Computed values

At the r2SCAN+rVV10 level, the reaction N-H* + SiH3Me → N-SiH2Me* + H2 (first ligand exchange) on β-Si3N4(0001) with 6.0 NH2 and 6.0 NH per nm² (1.50 nm² cell) shows a hydrogen-hydrogen distance at the transition state for the bond the reaction forms of 1.26 Å, a saddle-point distance R(Si···N) of the bond formed in the reaction of 1.83 Å, a TS bond length of the scissile N-H bond of 1.15 Å, a TS bond length of the scissile Si-H bond of 2.05 Å and a TS imaginary frequency (lower bound) of 920 cm^-1.